Calculated properties

Crystal & Space group & System & experiment & Functional & Remark & Result \\
\hline
Mg$_2$Pd$_3$Cu$_3$ & Pmmm & Mg$_{\mathrm{Cu}}$ (q = 0) center (next to 4 Cu, 4 Mg and 4 Pd), 32-atom cell & - & r2SCAN+D3(BJ)-ATM & - & DOS near E$_F$ (about ±0.4 eV) 0.223 states/eV per atom \\
CoNi$_2$Ga$_3$ & P4/mmm & - & - & PBEsol & - & C33 201.3 GPa; C44 105.6 GPa; ν (Hill average) 0.361; polycrystalline longitudinal sound velocity 5.340 km/s; polycrystalline shear wave velocity 2.490 km/s; Debye temperature from elastic constants 367.4 K \\
Zr3RhNi2Ga3 & P-62m & (10-10) surface, 17.9 Å film & - & vdW-DF2 & doubtful: it includes the strain energy of another functional's geometry & E$_{surf}$ 1.58 J/m² \\
Ti$_2$NbB$_4$ & Immm & - & - & PBEsol & - & calculated bandgap energy 0.00 eV \\
CoNiCu$_4$ & Cm & - & - & PBEsol & - & minimum optical phonon frequency ω$_{min}$ at the Γ point (imaginary modes negative) 113.0 1/cm \\
cesium octahydrotriborate (CsB$_3$H$_8$) & Cmcm & H$_{\mathrm{i}}$ (q = 0) center, 72-atom cell, from the pure elements & - & r2SCAN & doubtful: it includes the strain energy of another functional's geometry & defect formation energy 2.43 eV \\
IrB$_3$ & P-6m2 & (11-20) slab, 8.7 Å film & - & SG4 & - & E$_{surf}$ 2.36 J/m² \\
Sc$_6$InAl$_5$ & C2/m & - & - & HSE12s & - & DOS near E$_F$ (about ±0.4 eV) 0.395 states/eV per atom \\
Y$_2$In$_2$SeS$_5$ & Cm & - & - & PET-MAD-S 1.6+D3(BJ) (machine-learned potential) & - & heat of formation -1.59 eV per atom \\
BaBiS$_2$F & P4/nmm & (100) slab, 10.3 Å film & - & HISS & - & calculated direct band gap 0.719 eV \\
LaNi$_4$In$_6$ & I-42m & (001) slab, 4.7 Å film & - & PBEsol & - & E$_{vac}$ − E$_F$ 4.20 eV \\
MnFe$_2$CoPt$_2$ & P4mm & - & - & PBEsol & doubtful & heat of formation -0.04 eV per atom \\
CaLaAsSe & R3m & - & - & HISS & - & calculated bandgap energy 1.57 eV \\
AgC2N2H4S & P-1 & neutral S vacancy, 60-atom cell & - & LDA & - & calculated largest energy gap near the Fermi level 3.048 eV; calculated ε(lowest unoccupied) − ε(highest occupied) 3.048 eV \\
HfNb$_2$C$_3$ & P-3m1 & (10-10) slab, 5.5 Å film & - & PBEsol & - & E$_{surf}$ 3.94 J/m² \\
RuFeSi & Cmcm & (100) slab, 5.7 Å film & - & LDA & doubtful: it includes the strain energy of another functional's geometry & E$_{surf}$ 2.93 J/m² \\
ScSb$_5$Se$_6$Te$_3$ & - & As$_{\mathrm{Te}}$ center (site 3 of 3) in a sheet, 1 in 9 & - & r2SCAN+rVV10 & - & calculated largest energy gap near the Fermi level 1.048 eV; calculated ε(lowest unoccupied) − ε(highest occupied) 0.000 eV \\
YLF (LiYF$_4$) & I4$_1$/a & (001) slab, 10.7 Å film & bulk LiYF4 (scheelite, I41/a): band gap 10.3 eV (single crystal) & GW (G0W0 from r2SCAN) & doubtful & calculated bandgap energy 11.21 eV \\
ScRhPtSn & I-4m2 & (100) surface, 8.4 Å film & - & mBEEF & - & calculated bandgap energy 0.00 eV \\
TiSnPtS$_6$ & R3 & two-dimensional crystal, 2 layers & - & rVV10 & - & cleavage energy 0.40 J/m² \\
Y2Ni2Al3Ga & Cm & - & - & r2SCAN+rVV10 & - & heat of formation -0.69 eV per atom \\
palladium (Pd) & R-3m & (0001) slab, 4.5 Å film & - & r2SCAN & - & DOS near E$_F$ (about ±0.2 eV) 2.120 states/eV per atom \\
AuPS$_2$ & - & two-dimensional crystal & - & LDA & doubtful & CBM depth below vacuum 4.31 eV \\
NiAl$_2$ & - & slab model of the (100) surface, about 8 Å thick ({100} on the underlying tetragonal axes), with Ga for the outermost Al & - & optB88-vdW & - & calculated bandgap energy 0.00 eV \\